Q: What does r2SCAN+rVV10 give for tris(dimethylamino)silane adsorbed on a full inhibitor layer of aniline (bound by aniline → C6H6N* + ½ H2; 2.0 per nm²) on clean W(110) (1.48 nm² cell) (remark: its electronic state is in doubt)?
A: The minimum Si(molecule)–H(inhibitor) distance is 2.75 Å, the precursor Si height above the top non-hydrogen atom of the undisturbed layer is 2.0 Å and the Bader charge of the adsorbate is -0.04 e.